Compound	Symmetry	Method	Remark	Formation energy from the elements [eV per atom]	observed
CdGeIn4O8	R3m	SevenNet-l3i5 (machine-learned potential)	-	-1.39	-
C2HgN2S2	P21/c	LDA	doubtful: it includes the strain energy of another functional's geometry	0.27	C2HgN2S2 (C2/m): formation enthalpy = 200.8 kJ/mol, or 0.2973 eV/atom (298.15 K)
Al5P4Sb	I-4m2	N12	-	-0.37	-
Hf3Se4Te2	P-3m1	rev-vdW-DF2	-	-1.25	-